DFT-LDA run on β-AgGaO2, (1 0 0) facet, 5.5 Å thick film finished: VBM depth below vacuum = 6.0 eV
DFT (r2SCAN) run on RbBS3 (#14), (0 0 1) facet, 8.4 Å thick film finished: VBM depth below vacuum = 4.9 eV
hybrid DFT (HSE06) run on Ca2MgO3 (Immm), (001) surface, 19.5 Å film finished: VBM depth below vacuum = 4.1 eV
DFT (PBEsol) run on Pb3SnS4 (#11), (0 1 0) facet, 8.3 Å thick film finished: VBM depth below vacuum = 4.6 eV
DFT (PBEsol) run on CaF2-type UN2, (1 1 1) facet, 18.1 Å thick film finished: VBM depth below vacuum = 5.4 eV
DFT (r2SCAN) run on Ag2PdO2 (#12), (1 1 0) facet, 8.5 Å thick film finished: VBM depth below vacuum = 5.7 eV
BEEF-vdW run on Ca3PbH2 (Cmcm), (110) surface, 13.9 Å film finished: VBM depth below vacuum = 3.1 eV
HSEsol run on CsAgCl2 (#129), (1 0 0) facet, 12.4 Å thick film finished: VBM depth below vacuum = 6.1 eV
r²SCAN+rVV10 run on wolframite-type GaTaO4, (0 1 0) facet, 16.7 Å thick film finished: VBM depth below vacuum = 7.9 eV
AM05 run on MgCd3S2Se2 (R3m), (11-20) surface, 10.5 Å film finished: VBM depth below vacuum = 5.6 eV
DFT (r2SCAN) run on ordered Mg0.5Cd0.5Se0.5Te0.5 (#160), (11-20) facet, 11.0 Å thick film finished: VBM depth below vacuum = 5.7 eV
optB86b-vdW run on Bi2S2Te (#166), 2D form, 3 monolayers finished: VBM depth below vacuum = 6.3 eV
DFT (PBEsol) run on Cd3Zn2S3Se2 (Imm2), (100) surface, 8.1 Å film finished: VBM depth below vacuum = 5.7 eV
HSEsol run on Rb4BeP2, (11-20)-oriented film, slab thickness of about 9 Å, indexed in the ordered cell, Be atoms nearest the surface replaced with Mg finished: VBM depth below vacuum = 3.0 eV
rVV10 run on Sb2STe2 (Pm), sheet, 2 layers (remark: doubtful) finished: VBM depth below vacuum = 5.5 eV
DFT (r2SCAN) run on SnS (#36), 2D form, 2 monolayers finished: VBM depth below vacuum = 4.9 eV; vs measured: SnS (Pnma): ionisation energy = 4.71 eV (single crystal, 300 K, XPS)
hybrid DFT (HSE06) run on chalcopyrite ZnGeN2, (1 1 0) facet, 4.8 Å thick film finished: VBM depth below vacuum = 6.4 eV
hybrid DFT (HSE06) run on ZrCo4P2 (#136), (0 0 1) facet, 3.5 Å thick film (remark: doubtful) finished: VBM depth below vacuum = 4.4 eV
HISS+SOC run on CsKO (C2/m), (001) surface, 6.8 Å film finished: VBM depth below vacuum = 2.9 eV
DFT (PBEsol) run on ordered AlP0.8Sb0.2 (#82), (1 0 0) facet, 4.4 Å thick film finished: VBM depth below vacuum = 5.1 eV
LDA+U+SOC run on CsYMnBr6 (#149), (11-20) facet, 3.5 Å thick film finished: VBM depth below vacuum = 6.3 eV
hybrid DFT (HSE06) run on LiSnBr3 (#11), (0 1 0) facet, 4.3 Å thick film finished: VBM depth below vacuum = 6.9 eV
WC run on Sn2O3, Bi substituting for Sn (6-fold site) in a sheet, 1 in 12 (remark: doubtful) finished: VBM depth below vacuum = 5.4 eV
hybrid DFT (HSE06) run on KRhSe2 (#164), (10-10) facet, 6.6 Å thick film finished: VBM depth below vacuum = 5.0 eV